First-principles data

Formula & Space group & System & Theory & Remark & Result \\
\hline
O vacancy near the a-SiO$_{2}$/monolayer-MoS$_{2}$ interface & - & 4.5 Å into the amorphous SiO2 from interface 1, total charge 0, reaction: Si-Si + H2O → Si-OH + H-Si & HISS & one path at one site in one model; may include a change elsewhere in the stack; the reactants have a lower arrangement; not checked against measurements & forward activation energy 2.39 eV \\
the reaction 8/3 MoSi2(s) + Mo(C6H6)2(g) → 11/3 MoC(s) + 16/3 SiC(s) + 3 CH4(g) & - & - & rev-vdW-DF2 & this method missed its lab check, putting depositions too far uphill & electronic contribution to the reaction energy -5.93 eV; reaction free energy at 200 °C with each gas at 1 bar -7.23 eV; reaction free energy at 300 °C with each gas at 1 bar -7.42 eV; reaction free energy at 400 °C with each gas at 1 bar -7.61 eV \\
alpha-cristobalite SiO$_{2}$(101) with mixed OSiMe3/OH termination (2.4 and 2.4 groups/nm², respectively) & - & band of the antisymmetric C-H stretch of CH3 bonded to Si (6 modes per cell) at the reacting site before the step O-H* + HfCl4 → O-HfCl3* + HCl, 1.6 nm² supercell & rev-vdW-DF2 & such values missed their lab check in r2SCAN+rVV10; one of several forms of this termination & intensity-weighted average harmonic wavenumber 3021 cm⁻¹ \\
alpha-Al2O3 & R-3c & interstitial Mn, charge +3, 2 unpaired electrons, no free-carrier scattering, 1e20 defects/cm³ & HSE06 (partly with r2SCAN force constants) + T-matrix and Boltzmann transport & the same calculation in r2SCAN missed its lab check on dopants that give free carriers; the defect's scattering is probably a little low; leaves out scattering by the defect's spin or reorientation & mean defect-induced phonon scattering rate at 2 THz 2.7 ns⁻¹; mean defect-induced phonon scattering rate at 3 THz 14 ns⁻¹; mean defect-induced phonon scattering rate at 4 THz 48 ns⁻¹; mean defect-induced phonon scattering rate at 6 THz 310 ns⁻¹; mean defect-induced phonon scattering rate at 8 THz 240 ns⁻¹; mean defect-induced phonon scattering rate at 12 THz 250 ns⁻¹ \\
PdSi & Pnma & free-standing 0.93 nm diameter [001] nanowire, 28 atoms per repeat, as Pd14Si14 & r2SCAN meta-GGA & this method missed its lab check on elements' work functions; partly reconstructed from the ideal cut & WF 4.46 eV \\
Ta$_{72}$C$_{18}$N$_{10}$ with an amorphous structure & - & melt-and-quench method & LDA on PBEsol geometries & a learned potential made the glass & density of states at the Fermi level 0.54 states/(eV atom) \\
BN & - & recoiling B atom, hexagonal BN structure, bonded to 3 N, 192-atom cell at 0 K, at r2SCAN+rVV10's lattice, kicked along [-0.54 -0.46 1 0.4], 43° from pointing at a bonded neighbour, on a line that passes 0.8 Å from the B atom 5.0 Å ahead, one trajectory after a recoil of 32.6 eV & HSE06 on r2SCAN geometries & not checked against measurements & trajectory's peak potential energy above that of the defect-free crystal 27.63 eV \\
reaction Hf(N(CH3)2)2Cp(NH)* + H* → Hf(N(CH3)2)Cp(NH)* + HN(CH3)2* on Hf/N-terminated HfN(100) & - & - & optB88-vdW//rev-vdW-DF2 & the same calculation in rev-vdW-DF2 missed its lab check; the barrier may be far too high, as the path may not begin at the reactant's lowest pose & activation energy relative to the separately adsorbed reactants 2.05 eV \\
nitrided SiO$_{2}$ on Si$_{0.75}$Ge$_{0.25}$(110) pseudomorphic to Si & - & Si dangling bond (backed by three O) (charge +1; 5.7 Å into the amorphous SiO2 from the interface; nearest its centre are Si at 0.0 Å, O at 1.5 Å and O at 1.5 Å) in a stack & PBEsol on HSE06 geometries & atoms' shifts narrowly missed their lab check; one small model of the interface & initial-state contribution to the defect-induced O 1s binding-energy shift of an atom 3.2 Å from the defect's center 0.79 eV; initial-state contribution to the defect-induced O 1s binding-energy shift of an atom 3.3 Å from the defect's center 0.70 eV; initial-state contribution to the defect-induced O 1s binding-energy shift of an atom 3.5 Å from the defect's center 0.88 eV; defect-induced O 1s core-level binding energy shift (initial-state approximation, single atom at 3.6 Å from the defect centre, lower-valued of 2 groups there) 0.67 eV; defect-induced ΔE$_{B}$(O 1s) (initial state, one atom 3.6 Å from the defect center, higher of 2 distinct values there) 0.83 eV; mean initial-state O 1s core-level shift (CLS) in binding energy due to the defect for 3 atoms at 3.8 Å from its centre 0.76 eV \\
CHCHCHCHC* on TiSi$_{2}$(131) (C54 phase, Si/Ti termination, cell with a < b < c) & - & - & optB88-vdW//rev-vdW-DF2 & the same calculation in rev-vdW-DF2 missed its lab check & formation energy relative to CH$_{4}$(g) and H$_{2}$(g) 4.65 eV \\
bare ZnO(10-10) in the wurtzite structure & - & ordered monolayer of the sulfonic acid C18H38O3S (R-SO3H → RSO3* + H*, R = octadecyl, H* on a surface anion), surface density 2.39 molecules per nm², 2 in each cell & optB88-vdW on rev-vdW-DF2 geometries & this kind of calculation missed its lab check; such changes were mostly too negative & work function change upon coating (vacuum level shift, no band bending) -0.25 eV \\
monoclinic HfO2 & P21/c & Ti on Hf's site next to a vacancy of O, on the O site with 3 Hf neighbours at a mean 2.08 Å, net spin 2 μB at charge 0 and 1 μB at charge -1, in a metastable form at charge -1 & HSE06 hybrid DFT & - & acceptor ionization energy (0/−) 4.53 eV; transition level ε(0/−) measured down from the CBM 1.19 eV \\
silicon diffusion along the (10-12)[1-210] symmetric tilt grain boundary in hexagonal close-packed ruthenium & - & - & DFT (PBEsol) & the same calculation in r2SCAN missed its lab check & segregation energy relative to the most stable site in bulk Ru (negative = favourable) -1.08 eV \\
gaseous c-C5HF7 & - & name: 1,3,3,4,4,5,5-heptafluorocyclopentene & G0W0@ωB97X-D3(BJ)//ωB97X-D3(BJ) & not checked against measurements & IE of occupied level 17, numbered from the top with degenerate levels merged 20.5 eV; IE of occupied level 18, numbered from the top with degenerate levels merged 21.1 eV; IE of occupied level 19, numbered from the top with degenerate levels merged 22.0 eV; IE of occupied level 20, numbered from the top with degenerate levels merged 22.3 eV; IE of occupied level 21, numbered from the top with degenerate levels merged 24.7 eV; IE of occupied level 22, numbered from the top with degenerate levels merged 25.1 eV \\
amorphous In-Ga-Zn oxide (In:Ga:Zn = 4:1:1) & - & O atom (bonded to 3 In and 1 Ga; to 2 In and 1 Ga without the defect; 3.44 Å from the defect) at interstitial H (charge +1; as a hydroxyl; nearest metals Ga at 2.7 Å, In at 2.7 Å, In at 2.8 Å, In at 2.9 Å and In at 3.0 Å) & LAK on r2SCAN geometries & such values missed their lab check; a learned potential made the glass; includes a lasting rearrangement of the glass & oxygen-17 quadrupolar coupling C_Q -2.13 MHz \\
Co_3 on clean Ge(100)-p(2×2) with buckled dimers & - & most stable structure found, including reactions with the surface & r2SCAN+rVV10 & this method missed its lab check; an atom lies within the surface; it reacts with the surface, and a lower structure may well be missing; the reference is hcp Co, though this method puts fcc lower & E/atom above the bulk metal 0.68 eV \\
interstitial O near the interface of monoclinic HfO2(001) on amorphous SiO2 & - & 5.2 Å into the amorphous SiO2 from interface 2, bonded to 1 O + 2 Si at charge +1, bonded to 2 Si at charge -2 & HSE06 hybrid DFT & one site in one model & net spin moment of the cell at charge 0 0.00 μ_B; nearest-neighbour distance of the O atom (O–O), q = 0 1.431 Å; intrinsic atomic orbital charge, O atom, q = 0 -0.48 e \\
interstitial O near the interface of Al2O3 on Ge(001) & - & 0.5 Å into the Ge from interface 2, the lower (001) face of Ge against Al2O3, bonded to 3 Ge at charge 0, bonded to 1 Al + 2 Ge at charge -2 & HSE06 hybrid DFT & one site in one model; the defect moves or rebonds away from this site; this method missed its lab check & Fermi contact coupling of 73Ge at the atom carrying the most spin, charge state -1 -161.4 MHz \\
RP-phase Sr$_{4}$Ti$_{3}$O$_{10}$ with 1 Ba_Sr per 2 f.u. & - & stress-free, space group Amm2 & r2SCAN+rVV10 & not checked against measurements & average distance from Sr to its bonded neighbors 2.701 Å; shortest Sr bond length 2.465 Å; Sr-site ECoN 10.0; largest deviation of Sr from its ideal lattice site 0.04 Å; average distance from Ba to its bonded neighbors 2.791 Å; shortest Ba bond length 2.764 Å \\
a C dangling bond (backed by three Si, a C adatom over a second-layer C) near the interface of SiO2 on the polar faces of 4H-SiC & - & 0.5 Å into the amorphous SiO2 from interface 1, the Si face, (0001), of 4H-SiC against SiO2, total charge 0, reaction: among the atoms of C• + H2O, a step that breaks Si-C and O-H and forms C-H & HISS & one path at one site in one model; the start is hardly a minimum; not checked against measurements & energy of the reaction-path starting point relative to the neutral dangling bond and H$_{2}$O at infinite separation 0.10 eV \\
reaction Ir(MeCp)(cod)* → Ir(MeCp)* + cod* on Ir(211) precovered with 5.5 H per nm² & - & 1.82 nm² cell, cod: 1,5-cyclooctadiene & optB88-vdW//rev-vdW-DF2 & the same calculation in rev-vdW-DF2 missed its lab check on clean surfaces' barriers; an adsorbate's ring lies on the surface, and has nearly left its metal; the barrier may be far too high, as the path may not begin at the reactant's lowest pose; a lower path may have been missed & activation barrier relative to the adsorbed reactant 0.98 eV \\
fourth transition state in the aqueous cleavage of the Si-N bond of SiF2-NH in the ring SiF2NH(SiH2NH)2 (a cluster model of silicon nitride) by water (helped by H3PO4) & - & 3 further explicit waters, etchant at 1 mol/L, associative path; at this point: 2 H transfers & ωB97M-V/SMD//B3LYP-D4 & - & Wiberg bond index (WBI) for the Si-N bond to the departing group 0.64; central Si atomic charge (IAO) 1.84 e; q$_{IAO}$(leaving N) -1.18 e \\
Al(CH3CH(CH2)CH3)3 adsorbed on Al-terminated RuAl(100) precovered with 1.9 CH3CH(CH2)CH3 per nm² & - & 1.61 nm² cell & rev-vdW-DF2 & this method missed its lab check on clean surfaces & adsorption energy ΔE$_{ads}$ (exothermic negative) -1.68 eV; adsorption energy relative to that on the clean surface (positive = destabilized) 0.01 eV \\
freestanding (100)-oriented Hf$_{0.5}$Zr$_{0.5}$O$_{2}$ thin film 6 cation layers thick, cut from the ferroelectric orthorhombic Pca2_1 phase & - & polar direction c, Hf and Zr on alternate planes, 1×2 cell, adsorbate-free, 1 Be on the Hf sublattice with 1 O vacancy per 51 Å² cell, dopants in the innermost layers & r2SCAN+rVV10 & not checked against measurements; the doped film is only metastable; includes a rearrangement of a face; its sign can depend on which middle layer the dopants took & doping-induced change in the vacuum-level step (face with the higher undoped vacuum level minus face with the lower) 0.61 eV \\